Relaxed structures from a DFT study of interstitial C near the interface of nitrided SiO2 on the polar faces of 4H-SiC

They can include metastable forms and reference structures, such as a clean host or a free molecule. Learned potentials proposed many of the starting structures, and made any amorphous part.

A periodic cell (C167H6N26O124Si244, charge +1, net moment 1 μB), relaxed in HSE06:
567
Lattice="10.6704 11.089 0 -11.524 11.089 0 -0.4669 -0.38 26.8402" pbc="T T T"
C -3.518 11.794 0.567
C 7.572 11.766 0.588
C -4.733 6.513 0.689
C 0.377 8.081 0.734
C -9.482 13.144 0.727
C 1.619 13.154 0.737
C 2.856 18.372 0.708
C -0.232 19.031 0.684
C -0.956 2.917 0.834
C -1.386 14.031 0.83
C -5.194 17.635 0.8
C 1.237 5.065 0.867
N -2.669 8.792 0.901
N 8.386 8.786 0.929
N -5.668 9.569 0.881
N 5.432 9.567 0.94
N -0.522 10.979 0.929
N -6.504 12.471 0.947
C 0.797 16.148 0.886
N -0.966 22.053 0.935
N -1.809 5.832 0.992
C 3.374 7.314 1.028
N -8.632 10.248 0.969
N 2.498 10.269 0.992
N 4.604 12.472 0.962
N -4.417 14.705 0.997
N 6.693 14.696 0.987
N -7.318 15.381 1.003
N 3.782 15.374 0.994
N -2.269 16.912 1.037
Si -6.058 7.851 1.263
Si -1.021 9.323 1.347
Si -3.972 10.014 1.272
Si 7.126 10.002 1.317
Si -1.781 12.233 1.338
Si 1.569 19.637 1.347
Si -1.467 20.372 1.332
Si 0.782 3.326 1.443
Si -2.303 4.132 1.444
Si -3.032 7.079 1.388
Si 5.077 7.877 1.422
Si -6.942 10.758 1.383
Si 4.181 10.775 1.42
Si -9.932 11.405 1.393
Si 1.181 11.429 1.401
Si 9.315 12.203 1.354
Si -4.83 12.997 1.375
Si 6.277 12.992 1.383
Si -7.75 13.679 1.387
Si 3.351 13.684 1.39
Si 5.434 15.871 1.43
Si 2.528 16.603 1.45
Si -3.465 18.166 1.433
Si 2.973 5.524 1.462
Si -0.138 6.237 1.458
Si 2.101 8.599 1.463
Si 0.349 14.427 1.452
Si -2.739 15.229 1.465
Si -5.666 15.875 1.464
Si -0.578 17.338 1.485
C -6.091 7.773 3.186
C -0.95 9.252 3.233
C -3.951 10.032 3.192
C 7.152 10.034 3.233
C -1.826 12.228 3.234
C 9.272 12.224 3.244
C 1.571 19.589 3.24
C -1.385 20.331 3.238
C 0.763 3.341 3.303
C -2.245 4.1 3.304
C 2.897 5.566 3.33
C -0.092 6.32 3.3
C -3.105 7.06 3.263
C 5.036 7.797 3.309
C 2.029 8.529 3.32
C -6.94 10.736 3.263
C 4.168 10.747 3.297
C -9.932 11.472 3.272
C 1.171 11.479 3.28
C -4.801 12.951 3.26
C 6.305 12.954 3.266
C -7.799 13.684 3.276
C 3.301 13.687 3.279
C 0.332 14.428 3.313
C -2.682 15.181 3.325
C -5.655 15.928 3.325
C 5.447 15.928 3.298
C 2.467 16.655 3.311
C -0.535 17.38 3.334
C -3.531 18.149 3.306
Si 0.315 1.61 3.904
Si 2.469 3.831 3.936
Si -0.531 4.575 3.921
Si -3.528 5.337 3.922
Si 4.602 6.072 3.947
Si 1.618 6.802 3.938
Si -1.399 7.55 3.908
Si -4.39 8.3 3.856
Si 6.736 8.308 3.925
Si -7.377 9.005 3.865
Si 3.746 9.028 3.941
Si 0.739 9.759 3.919
Si -2.249 10.496 3.865
Si 8.857 10.49 3.881
Si -5.235 11.233 3.89
Si 5.875 11.241 3.916
Si -8.222 11.961 3.908
Si 2.881 11.971 3.924
Si -0.114 12.703 3.907
Si -3.106 13.447 3.91
Si 7.999 13.451 3.908
Si -6.085 14.185 3.915
Si 5.016 14.189 3.909
Si 2.039 14.924 3.931
Si -0.965 15.656 3.941
Si -3.954 16.424 3.948
Si 4.17 17.157 3.907
Si 1.175 17.879 3.922
Si -1.82 18.629 3.928
Si 0.307 20.83 3.894
C 0.312 1.615 5.789
C 2.459 3.838 5.811
C -0.534 4.583 5.797
C -3.529 5.332 5.799
C 4.591 6.068 5.823
C 1.599 6.799 5.816
C -1.399 7.544 5.789
C -4.393 8.287 5.763
C 6.719 8.291 5.816
C -7.377 9.006 5.771
C 3.729 9.017 5.824
C 0.735 9.748 5.801
C -2.253 10.485 5.762
C 8.851 10.487 5.778
C -5.239 11.231 5.786
C 5.866 11.236 5.808
C -8.223 11.967 5.796
C 2.876 11.97 5.809
C -0.117 12.702 5.792
C -3.103 13.444 5.796
C 8 13.45 5.793
C -6.082 14.188 5.8
C 5.018 14.191 5.794
C 2.03 14.928 5.809
C -0.966 15.663 5.815
C -3.957 16.42 5.822
C 4.164 17.157 5.792
C 1.17 17.884 5.807
C -1.825 18.631 5.809
C 0.311 20.83 5.785
Si 0.746 3.343 6.414
Si -2.252 4.095 6.405
Si 2.887 5.567 6.432
Si -0.118 6.314 6.416
Si -3.111 7.056 6.415
Si -6.094 7.788 6.415
Si 5.013 7.79 6.448
Si 2.019 8.523 6.445
Si -0.973 9.265 6.42
Si -3.961 10.002 6.407
Si 7.146 10.008 6.435
Si -6.947 10.731 6.415
Si 4.157 10.743 6.442
Si -9.932 11.464 6.407
Si 1.165 11.47 6.416
Si -1.826 12.204 6.403
Si 9.276 12.206 6.406
Si -4.808 12.952 6.424
Si 6.294 12.96 6.428
Si -7.785 13.692 6.421
Si 3.313 13.698 6.421
Si 0.318 14.43 6.419
Si -2.681 15.178 6.418
Si -5.661 15.916 6.439
Si 5.436 15.921 6.422
Si 2.46 16.658 6.418
Si -0.544 17.398 6.421
Si -3.529 18.142 6.444
Si 1.591 19.606 6.427
Si -1.394 20.351 6.427
C -1.4 1.111 8.28
C 0.741 3.344 8.291
C -2.262 4.097 8.274
C -5.242 4.828 8.306
C 2.885 5.568 8.303
C -0.128 6.316 8.286
C -3.11 7.052 8.304
C -6.099 7.783 8.303
C 5.003 7.782 8.33
C -9.085 8.516 8.322
C 2.013 8.518 8.333
C -0.973 9.266 8.307
C -3.966 9.999 8.297
C 7.136 10.002 8.32
C -6.953 10.73 8.309
C 4.15 10.737 8.328
C -9.934 11.459 8.283
C 1.165 11.461 8.288
C -1.829 12.197 8.276
C -4.812 12.955 8.31
C 6.289 12.96 8.313
C -7.784 13.697 8.294
C 3.315 13.699 8.295
C 0.316 14.43 8.295
C -2.69 15.182 8.287
C -5.668 15.914 8.321
C 2.458 16.657 8.293
C -0.554 17.403 8.293
C -3.533 18.137 8.329
C -1.397 20.354 8.316
Si -0.999 2.845 8.866
Si -3.958 3.601 8.934
Si 1.169 5.102 8.889
Si -1.824 5.811 8.927
Si -4.82 6.553 8.937
Si -2.681 8.778 8.935
Si -5.672 9.499 8.942
Si -11.634 10.989 8.94
Si -0.537 10.99 8.936
Si -3.532 11.721 8.934
Si 7.568 11.726 8.943
Si -6.521 12.458 8.941
Si 4.58 12.465 8.947
Si -9.483 13.172 8.888
Si 1.616 13.175 8.89
Si -1.426 13.93 8.869
Si -4.386 14.684 8.943
Si 3.724 15.423 8.947
Si 0.743 16.19 8.889
Si -2.248 16.896 8.943
Si -7.803 7.285 8.954
Si 3.296 7.284 8.966
Si 0.297 8.028 8.953
Si 5.429 9.501 8.961
Si -8.662 10.239 8.955
Si 2.438 10.244 8.962
Si -7.373 15.419 8.954
Si -5.243 17.638 8.958
Si -0.128 19.115 8.957
Si -3.103 19.866 8.952
C -1.011 2.841 10.711
C 1.168 5.113 10.745
C -9.476 13.16 10.745
C 1.621 13.162 10.746
C -1.438 13.927 10.714
C 0.738 16.201 10.745
C -3.956 3.604 10.825
C -1.824 5.806 10.823
C -4.822 6.551 10.829
C -2.681 8.785 10.822
C -5.682 9.487 10.839
C -11.631 10.997 10.842
C -0.533 10.999 10.836
C -3.534 11.725 10.828
C 7.565 11.729 10.835
C -6.53 12.457 10.833
C 4.57 12.463 10.836
C -4.383 14.689 10.833
C 3.721 15.423 10.85
C -2.249 16.891 10.841
C -5.246 17.636 10.848
C -3.106 19.872 10.84
C -7.817 7.275 10.856
C 3.283 7.275 10.865
C 0.281 8.024 10.854
C 5.418 9.488 10.855
C -8.674 10.232 10.864
C 2.427 10.238 10.866
C -7.374 15.42 10.856
C -0.146 19.11 10.862
Si 0.734 3.339 11.138
Si 0.306 14.428 11.14
Si -1.386 1.151 11.439
Si -2.229 4.07 11.432
Si -3.107 7.054 11.42
Si -3.977 10.003 11.446
Si -1.814 12.237 11.436
Si -4.823 12.964 11.439
Si 6.277 12.969 11.439
Si -2.657 15.154 11.443
Si -3.531 18.139 11.44
Si -5.233 4.828 11.467
Si 2.847 5.544 11.484
Si -0.121 6.281 11.476
Si -6.112 7.756 11.485
Si 4.988 7.754 11.499
Si -9.112 8.498 11.486
Si 1.986 8.504 11.478
Si -0.978 9.289 11.464
Si 7.123 10.005 11.459
Si -6.958 10.727 11.458
Si 4.143 10.734 11.463
Si -9.934 11.488 11.502
Si 1.165 11.491 11.501
Si -7.818 13.692 11.459
Si 3.278 13.696 11.457
Si -5.657 15.912 11.482
Si 2.414 16.635 11.479
Si -0.546 17.368 11.491
Si -1.404 20.375 11.48
C 0.732 3.333 12.861
C 0.301 14.421 12.862
C -1.371 1.178 13.336
C -2.196 4.056 13.349
C -3.101 7.064 13.279
C -3.991 10.011 13.329
C 7.11 10.014 13.342
C -6.966 10.711 13.345
C 4.137 10.719 13.349
C -1.8 12.263 13.335
C -4.842 12.974 13.307
C 6.257 12.979 13.306
C -3.529 18.15 13.301
C -5.2 4.835 13.377
C 2.822 5.506 13.412
C -0.13 6.258 13.419
C -6.134 7.723 13.405
C 4.966 7.723 13.419
C -9.135 8.486 13.372
C 1.965 8.497 13.357
C -0.987 9.322 13.366
C -7.839 13.704 13.365
C 3.255 13.705 13.361
C -2.625 15.138 13.361
C -5.622 15.92 13.394
C 2.383 16.595 13.405
C -0.56 17.343 13.441
C -1.415 20.406 13.388
C -9.937 11.509 13.488
C 1.162 11.513 13.485
Si 0.357 1.847 13.887
Si -2.693 2.365 13.925
Si 2.208 3.742 13.874
Si -0.375 4.39 13.885
Si -3.443 5.338 13.898
Si -1.42 7.591 13.924
Si -7.42 8.982 13.928
Si 3.681 8.99 13.921
Si -2.3 10.556 13.936
Si 8.801 10.561 13.947
Si -5.274 11.249 13.932
Si 5.829 11.256 13.941
Si -0.071 12.934 13.887
Si -3.122 13.445 13.931
Si 1.779 14.83 13.872
Si -0.804 15.474 13.895
Si -3.865 16.422 13.921
Si -6.565 5.961 14.025
Si 1.565 6.746 14.043
Si -4.401 8.265 13.953
Si 6.698 8.268 13.969
Si -8.195 11.979 13.994
Si 2.905 11.983 14
Si -6.106 14.215 13.986
Si 4.987 14.218 13.972
Si -1.851 18.674 13.954
Si 4.544 5.959 14.052
Si -10.382 9.745 14.068
Si 0.711 9.753 14.054
Si 1.132 17.822 14.083
C 0.735 3.311 15.173
C 0.309 14.393 15.175
H -4.384 8.258 15.433
H 6.712 8.265 15.449
O -3.17 5.476 15.509
O 3.474 8.954 15.541
O -3.581 16.547 15.534
O -2.714 2.198 15.565
N -1.595 7.799 15.629
O -7.62 8.93 15.552
O -2.555 10.732 15.572
O 8.547 10.75 15.58
O -7.894 12.055 15.616
O 3.208 12.058 15.624
O -3.146 13.265 15.57
O 4.522 5.653 15.689
N -5.235 11.489 15.672
N 5.872 11.507 15.682
N -6.156 14.182 15.748
N 4.925 14.189 15.728
O 4.04 16.742 15.653
N -2.028 18.866 15.665
N 1.621 6.817 15.809
N 0.721 9.443 15.802
N 0.304 20.514 15.813
N 1.192 17.882 15.867
Si -3.619 11.826 16.186
Si 7.49 11.852 16.192
H 0.721 3.284 16.261
Si -8.975 8.434 16.293
Si 2.114 8.453 16.264
Si -6.476 12.542 16.275
Si 4.626 12.557 16.278
H 0.297 14.364 16.262
Si -2.14 6.357 16.382
Si -2.544 17.41 16.424
O -0.78 5.46 16.634
Si -0.632 8.781 16.675
Si -6.524 15.569 16.728
Si 4.532 15.576 16.685
O -1.176 16.532 16.683
Si -1.054 19.862 16.689
Si 0.584 6.258 17.077
Si 0.163 17.345 17.18
O -5.019 5.215 17.587
O -2.923 6.861 17.674
O 0.018 7.668 17.682
O -5.418 16.271 17.693
O -0.412 18.773 17.721
O -8.526 8.436 17.825
O 2.562 8.446 17.794
O -1.351 9.667 17.824
O -3.658 11.906 17.768
O 7.474 11.956 17.774
O -7.594 14.991 17.846
O 3.488 15.013 17.833
O -3.299 17.844 17.755
O -1.767 20.774 17.817
O -6.633 12.568 17.89
O 4.499 12.614 17.897
Si -4.22 6.3 18.443
O 1.173 5.604 18.454
Si -4.656 17.431 18.509
O 0.658 16.735 18.626
O 5.972 7.681 18.683
Si -7.534 13.634 18.739
Si 3.582 13.669 18.746
O 0.277 0.629 18.816
O -5.11 7.586 18.842
O -0.123 11.708 18.757
O 2.11 13.043 18.929
O -9.022 13.051 18.954
Si -1.089 10.473 19.19
Si -1.521 21.544 19.208
Si 2.456 8.822 19.342
O 6.015 10.339 19.336
Si -3.917 11.439 19.281
Si 7.192 11.463 19.275
Si -8.643 8.834 19.37
O -5.036 10.264 19.39
O -9.027 10.404 19.422
O 2.061 10.387 19.428
Si 1.296 11.814 19.532
O -3.56 5.477 19.649
Si -9.816 11.811 19.571
Si 5.529 8.829 19.732
Si -5.565 8.78 19.832
O 8.565 10.813 19.776
O -2.503 10.884 19.784
Si 0.73 6.276 19.881
O -4.124 16.873 19.92
O 1.435 7.749 20.037
O -7.164 8.735 20.005
O 3.938 8.736 19.968
Si 0.197 17.461 20.043
O -0.896 6.107 20.076
O -4.155 12.789 20.139
O 0.976 18.908 20.09
O 7.016 12.804 20.161
O -6.905 13.796 20.211
O 4.189 13.873 20.227
O -1.444 17.308 20.201
O -0.388 9.831 20.546
Si -2.278 5.427 20.613
O -0.817 20.893 20.556
Si -2.792 16.587 20.788
O -2.65 14.957 20.883
O -2.113 3.848 20.983
O 1.339 5.424 21.138
O 6.203 8.443 21.146
O 0.937 12.013 21.113
O -10.152 11.964 21.165
O -4.944 8.414 21.276
Si -3.651 13.765 21.34
Si -3.17 2.674 21.379
O 0.715 16.741 21.404
Si -6.417 13.617 21.73
Si -10.908 10.671 21.82
Si 0.179 10.737 21.785
Si 4.694 13.712 21.75
O -2.799 6.291 21.868
O -5.026 14.429 21.914
O 6.126 14.464 21.901
O -3.415 10.302 22.202
O 7.556 10.442 22.157
O -6.077 12.094 22.194
O 5.014 12.178 22.191
O -3.144 17.141 22.26
Si 6.588 9.21 22.494
O -2.943 12.876 22.496
O -2.467 1.813 22.561
Si -4.45 9.147 22.612
Si 1.249 5.646 22.715
O 1.257 10.004 22.743
O -7.601 14.102 22.705
O -0.596 0.008 22.777
O -9.833 9.926 22.779
O -0.996 11.184 22.775
O 3.56 14.238 22.763
Si -2.559 11.395 23.013
Si 8.526 11.384 23.026
Si 0.788 16.839 23.007
O 1.84 7.1 23.143
O -0.289 5.604 23.243
Si -3.626 6.467 23.214
O 5.275 9.786 23.243
O -5.06 5.765 23.433
O -5.685 9.801 23.406
O -3.738 8.04 23.539
O 7.36 8.203 23.453
Si 4.851 11.313 23.544
O 1.337 15.419 23.523
Si -3.936 17.707 23.529
O 1.851 17.956 23.486
O 2.06 4.573 23.568
Si -6.219 11.302 23.6
O -5.407 17.029 23.709
O -0.608 17.195 23.739
O -7.781 11.249 23.916
O 3.293 11.351 23.882
Si 3.23 3.571 24.031
Si 2.708 14.753 24.026
Si 2.005 10.442 24.106
Si -9.07 10.324 24.155
O -2.741 5.746 24.338
Si -1.204 5.56 24.548
Si 2.436 7.524 24.563
O 8.176 11.035 24.586
O -2.916 11.099 24.582
Si -5.914 5.88 24.801
O -6.601 7.344 24.783
Si -8.199 7.49 24.827
O 2.502 9.079 24.802
O 5.7 11.878 24.818
O -5.388 11.991 24.826
O 3.66 15.791 24.819
O -3.007 17.528 24.822
Si 5.068 5.789 24.919
O 3.835 6.854 24.876
O -8.618 9.014 24.941
O -7.159 15.432 24.88
O -9.019 13.593 24.985
O 1.062 11.238 25.131
O 2.203 13.619 25.062
Si -1.482 17.134 25.106
O -0.124 1.937 25.243
O -10.004 11.151 25.162
O -0.484 13.26 25.244
O -2.861 2.283 25.396
O -1.009 4.254 25.414
O -3.244 13.456 25.375
O -0.892 6.926 25.501
Si 7.156 11.866 25.549
Si -3.917 11.963 25.537
O -1.555 15.56 25.506
Si 1.392 1.571 25.698
O 1.287 7.05 25.729
Si 0.991 12.755 25.704
Si -1.38 2.737 25.856
Si -1.79 14.005 25.857
O -4.988 5.86 26.132
O -0.81 18.241 26.126
C 0.111 7.277 26.212
O -5.574 17.175 26.223
O 2.019 17.779 26.168
H 0.803 4.65 26.617
H 0.366 15.78 26.637
